First-principles data

Formula; Symmetry; Case; Functional; Result
SrIrO₃; Cmcm; -; r2SCAN; "G 84 GPa; Young's modulus 217 GPa"
ScSiTe3; R-3; temperature: 300; r2SCAN+rVV10; c-axis phonon thermal conductivity κ_ph at T = 300 K (Boltzmann transport equation, r²SCAN meta-GGA) 1.12 W/m-K